Bi₃ZnMg₃K in R3m by HSE06 (remark: doubtful: it includes the strain energy of another functional's geometry) → energy of mixing from KMg4Bi3 and KZn4Bi3 in the R-3m structure 9.555 meV/atom